Simulation summary

According to r2SCAN meta-GGA, LiBaP in P6_3/mmc has a volumetric mass density of 3.78 g/cc, an energy relative to competing phases of -40 meV per atom and an atomisation energy per atom of 3.44 eV atom⁻¹. According to r2SCAN meta-GGA, Hf2Ta2CN3 in C2/m (no spin) has a volumetric mass density of 14.21 g/cc, an atomisation energy per atom of 7.70 eV atom⁻¹ and a N(EF) of 0.25 per eV per atom.